DFT results

L12 TiIr3 (Pm-3m) was studied in r²SCAN, where its average DOS within approximately ±0.2 eV of the Fermi level equals 0.648 states/eV per atom, its average band velocity magnitude at EF equals 4.910 10⁵ m/s, its ħω_p (directional average) equals 6.015 eV and its direction-averaged ρλ equals 7.931 10⁻¹⁶ Ω m². MgNi2Ga (P4/mmm, #123) (on the lattice of MgPd2Ga) was studied in SevenNet-l3i5 (machine-learned potential), where its lowest ω_opt(Γ) (< 0 if imaginary) equals 50.98 cm⁻¹. Within r2SCAN+D4, CaBeSi2N4 (I-4, #82) is found to have a volume per atom of 10.2 Å^3/atom. Ge6STe5 (C2/m, #12) was studied in MACE-MPA-0 (machine-learned potential), where its G_Hill equals 31.22 GPa, its Young's modulus (Voigt–Reuss–Hill average) equals 77.55 GPa, its Voigt-Reuss-Hill Poisson ratio ν_VRH equals 0.242, its longitudinal wave speed cL in a polycrystal equals 3.942 km s⁻¹, its polycrystalline transverse sound velocity equals 2.300 km s⁻¹ and its Debye temperature ΘD from the average sound velocity equals 256.6 K. V5Pt (C2/m) was studied in PET-MAD-S 1.6 (machine-learned potential), where its lowest ω_opt(Γ) (< 0 if imaginary) equals 136.8 cm⁻¹. Within HSE, YAlPAs (P3m1, #156) is found to have a computed lowest direct band-gap energy E_dir of 2.011 eV. RhAlBr6 (C2, #5) (on the lattice of RhAlCl6) was studied in HSE06+D3 (remark: without LO-TO splitting), where its highest optical phonon frequency at Γ equals 355 cm⁻¹. Ag5Sn (C2, #5) (-2% biaxial strain in the (100) plane) was studied in GGA-PBEsol, where its lowest ω_opt(Γ) (< 0 if imaginary) equals 67.31 cm⁻¹. CaCdAsH (P6_3mc, #186) was studied in MS-B86bl, where its me* equals 0.14 mₑ. Within GGA-PBEsol, FrCsAgAlCl6 (F-43m, #216) is found to have a volume per atom of 26.0 Å^3/atom. Ti3Pd3GeSi2 (P-62m, #189) was studied in GGA-PBEsol, where its lowest ω_opt(Γ) (< 0 if imaginary) equals 101.5 cm⁻¹. GaAl3N3As (Pm, #6) was studied in r2SCAN+D3(BJ), where its computed E_gap equals 0.00 eV.